Calculated properties

the monoclinic Pt6Ni2Al(100) surface (space group C2/m, #12) (8.1 Å film) was studied in r²SCAN+rVV10, where its density of states within about 0.2 eV of the Fermi energy equals 0.737 states/eV per atom, its degree of spin polarisation around EF equals -39.56 % and its largest single-site spin moment (m_max) equals 1.182 μ_B.

Within r2SCAN, the monoclinic PdAu3In2(100) surface (space group C2/m, #12) (17.8 Å film) is found to have a density of states within about 0.2 eV of the Fermi energy of 0.310 states/eV per atom.

Within HSE06, the triclinic ZrTiSi4(010) surface (space group P-1, #2) (5.0 Å film) is found to have a density of states within about 0.2 eV of the Fermi energy of 0.216 states/eV per atom.

the monoclinic Zr3Cr2N5(100) surface (space group C2/m, #12) (8.8 Å film) was studied in HSE12s, where its density of states within about 0.2 eV of the Fermi energy equals 0.100 states/eV per atom, its degree of spin polarisation around EF equals -46.60 % and its largest single-site spin moment (m_max) equals 3.121 μ_B.

Within HSE12s, a two-dimensional structure of rhombohedral Zr3TiTe8 (space group R-3m, #166) (2 layers) (remark: doubtful) is found to have a density of states within about 0.2 eV of the Fermi energy of 0.131 states/eV per atom.

Within r²SCAN+D3(BJ), the (110) surface of Y2ZrAs3 (space group I4/mmm) (8.4 Å film) is found to have a density of states within about 0.2 eV of the Fermi energy of 0.270 states/eV per atom.

the monoclinic PtTe5(100) surface (space group P2/m, #10) (5.1 Å film) was studied in vdW-DF3-opt2, where its density of states within about 0.2 eV of the Fermi energy equals 0.570 states/eV per atom.

Within HSE12s, the orthorhombic RhPt2B(100) surface (space group Pmmn, #59) (5.6 Å film) (remark: doubtful: the cells may differ in a second way, such as a distortion that only some of them made, so their differences needn't come from the stated change) is found to have a density of states within about 0.2 eV of the Fermi energy of 0.521 states/eV per atom.

The (100) surface of Ti3GaC (space group P4/mbm) (5.8 Å film) was studied in HSE06, where its density of states within about 0.2 eV of the Fermi energy equals 0.354 states/eV per atom.

the half-Heusler ZrRuSb(110) surface (11.1 Å film) was studied in r2SCAN, where its density of states within about 0.2 eV of the Fermi energy equals 0.888 states/eV per atom.

A (001) film of PtCu2 (about 11 Å thick) was studied in vdW-DF-cx, where its density of states within about 0.2 eV of the Fermi energy equals 0.472 states/eV per atom.

the rhombohedral Sc4Pt2AgZn(11-20) surface (space group R-3m, #166) (4.7 Å film) was studied in HISS, where its density of states within about 0.2 eV of the Fermi energy equals 0.627 states/eV per atom.

Within r2SCAN, the (110) surface of AgCu (space group P4/mmm) (8.2 Å film) (remark: doubtful) is found to have a density of states within about 0.2 eV of the Fermi energy of 0.319 states/eV per atom.

the tetragonal UCu2Si2(100) surface (space group I4/mmm, #139) (5.8 Å film) was studied in LDA, where its density of states within about 0.2 eV of the Fermi energy equals 1.869 states/eV per atom and its degree of spin polarisation around EF equals 65.52 %.

Ba3CuIn (space group C2/m) was studied in r2SCAN, where its density of states within about 0.2 eV of the Fermi energy equals 1.002 states/eV per atom.

Within LDA, the tetragonal Mg4Zr5(100) surface (space group I4/mmm, #139) (9.4 Å film) is found to have a density of states within about 0.2 eV of the Fermi energy of 1.236 states/eV per atom.

Within LDA, a (001) film of YIr4Ga6 (about 9 Å thick (on the ordered crystal's own axes), with Cd for the outermost Ga) is found to have a density of states within about 0.2 eV of the Fermi energy of 0.642 states/eV per atom.

Within HSE06, the monoclinic Au3Cu2(001) surface (space group C2/m, #12) (8.9 Å film) (remark: doubtful: the k-mesh, or the interpolation on it, may be too coarse) is found to have a density of states within about 0.2 eV of the Fermi energy of 0.208 states/eV per atom.

the orthorhombic TaIrSi(001) surface (space group Pnma, #62) (14.5 Å film) was studied in LDA, where its density of states within about 0.2 eV of the Fermi energy equals 0.620 states/eV per atom.

Within PBEsol, a thin film exposing the (110) face of ScPtAgIn (about 12 Å thick, with Hg for the outermost Ag) (remark: doubtful) is found to have a density of states within about 0.2 eV of the Fermi energy of 0.517 states/eV per atom.

The (100) surface of WNi3 (space group I4/mmm) (3.5 Å film) was studied in HISS+SOC, where its density of states within about 0.2 eV of the Fermi energy equals 0.550 states/eV per atom.

Within vdW-DF2, the orthorhombic Ti7Rh(100) surface (space group Immm, #71) (6.1 Å film) is found to have a density of states within about 0.2 eV of the Fermi energy of 1.741 states/eV per atom.

The (11-20) surface of Zr2NiAsP (space group P63/mmc) (7.6 Å film) was studied in HSE06, where its density of states within about 0.2 eV of the Fermi energy equals 0.443 states/eV per atom.

Within LDA, the (10-10) surface of Y3NiGa3Si2 (space group P-62m) (5.9 Å film) is found to have a density of states within about 0.2 eV of the Fermi energy of 0.346 states/eV per atom.

tetragonal IrPd3 (space group I4/mmm, #139) was studied in vdW-DF-cx, where its density of states within about 0.2 eV of the Fermi energy equals 1.679 states/eV per atom and its average vF equals 2.674 10⁵ m/s.

the tetragonal Y2Sc3(110) surface (space group I4/mmm, #139) (4.8 Å film) was studied in PBEsol, where its density of states within about 0.2 eV of the Fermi energy equals 3.038 states/eV per atom.

orthorhombic ScCoH3 (space group Cmcm, #63) was studied in PBEsol, where its density of states within about 0.2 eV of the Fermi energy equals 0.234 states/eV per atom, its Hill shear modulus equals 76.91 GPa, its E_VRH equals 193.0 GPa, its ν_VRH equals 0.254, its vL (polycrystal) equals 7.016 km s⁻¹ and its S-wave velocity of the polycrystalline material equals 4.027 km s⁻¹.

the rhombohedral NiAgCu2(11-20) surface (space group R-3m, #166) (7.9 Å film) was studied in LDA, where its density of states within about 0.2 eV of the Fermi energy equals 0.625 states/eV per atom, its degree of spin polarisation around EF equals -23.73 % and its largest single-site spin moment (m_max) equals 0.385 μ_B.

Within PBEsol, the tetragonal MgZr2Sn(100) surface (space group I4/mmm, #139) (8.6 Å film) is found to have a density of states within about 0.2 eV of the Fermi energy of 0.921 states/eV per atom.

The (10-10) surface of Sc2Zr3N4 (space group P-3m1) (8.3 Å film) was studied in HSE06, where its density of states within about 0.2 eV of the Fermi energy equals 0.318 states/eV per atom.

Within v2-sregTM, hexagonal FeAl6Ge2 (space group P-62m, #189) is found to have a density of states within about 0.2 eV of the Fermi energy of 0.304 states/eV per atom.

A thin film exposing the (10-10) face of LaNi2Ga (about 11 Å thick (on the ordered crystal's own axes), with Y for the outermost La) was studied in PBEsol, where its density of states within about 0.2 eV of the Fermi energy equals 0.784 states/eV per atom.